First-principles data

At the HSE06 on r2SCAN geometries level, cubic SrTiO3 (Pm-3m) with Mo on 12.5% of the Ti sites (2.1×10²¹ cm⁻³) (periodic array of neutral dopants, at the undoped r2SCAN lattice, no spin-orbit coupling) (remark: not checked against measurements; its carriers are neither clearly free nor bound) shows a calculated mean energy of the third-lowest majority-spin in-gap impurity band relative to the VBM of 3.33 eV, a calculated bottom of the third-lowest majority-spin impurity band in the gap (above the valence band edge) of 2.61 eV, a calculated top of the third-lowest majority-spin impurity band in the gap (above the valence band edge) of 3.49 eV, an occupancy of the third-lowest majority-spin impurity band within the band gap of 4.0 %, a share on Mo of the third-lowest majority-spin impurity band in the gap of 57 % and a share on Mo's neighbors of the third-lowest majority-spin impurity band in the gap of 13 %.